DFT results

With r2SCAN, we obtain for LaEuPd6 [P4/mmm] (remark: the magnetic order is undecided) a net moment of 0.0 μB/atom.
With r2SCAN, we obtain for LaOs2RhB2 (lanthanum osmium rhodium boride) [Cmmm] an energy of formation of -0.5 eV/atom.
With DD-r²SCANH with spin-orbit coupling, we obtain for cristobalite-type BAsO4 [I-4] an excess of the least direct gap over the band gap by DD-r2SCANH of 0.41 eV.
With r²SCAN+rVV10, we obtain for a (1 1 0) slab of YRhTe (yttrium rhodium telluride) [F-43m] a surface energy of 1.2 J/m2.
With r²SCAN+rVV10, we obtain for TiAuSn [F-43m] a largest atomic moment of 0.87 μB, a magnetisation of 0.18 T, a size of the spin polarisation at Fermi level of 92 % and a lead of parallel spins over the best other order of 3 meV per magnetic atom.
With r²SCAN+rVV10, we obtain for Rb2CuHS2 [P21/m] a density of 3.02 g/cm³, an energy above competing phases of 22 meV/atom and a cohesive energy of 3.25 eV/atom.
With r2SCAN, we obtain for a (5 1 -1) slab of AcPt2Si2 (actinium platinum silicide) [C2/m] a work function of 3.5 eV.
Calculations on rock-salt CaO [Fm-3m] with HSE06 yield a calculated band gap of 5.3 eV. Measurements on it find a band gap of 7.0 eV.
With our DFT code (PBE), we obtain for Pt on Rh(111) at 250 °C and 10000 Pa with +0.5% applied strain (remark: counted from water less hydrogen) an energy of adsorbed O of 1.88 eV.
With r²SCAN+rVV10, we obtain for Ba2TeCl2 [P-3m1] a volume of 37 Å³/atom.
Calculations on KBrO3 (potassium bromate) [P213] with r2SCAN yield a calculated band gap of 5.3 eV.
With r2SCAN, we obtain for Ni3Ag2Ge [P-1] a calculated band gap of 0.0 eV.
With r²SCAN+rVV10, we obtain for LaHfIr2 intermetallic [Cmcm] (non-spin-polarized) a volume of 20 Å³/atom.
With VASP (PBEsol), we obtain for aluminum-doped 4H-SiC with a doping concentration of 10^20 cm⁻³, annealed at 1200 °C after growth at 1800 °C, an anion share of 0.5 and a hydrogen pressure of 10^−1 bar (remark: hydrogen from H2 or its compound with the anion, whichever gives it the lower chemical potential; in holes, at the solubility limit) a log10 of the doping limit per cm³ of 19.93.
With r2SCAN, we obtain for a native O interstitial (O_i) in RbK2GdV2O8 [P-3m1] a binding energy of one added O atom of -0.85 eV, a volume that one added O atom takes up of 5.4 Å³ and a change of the cell's net moment with one O atom added of 0.00 μB.
Calculations on Ba3ZrTi2O9 [Cm] with HSE06 yield a calculated least direct gap of 3.89 eV.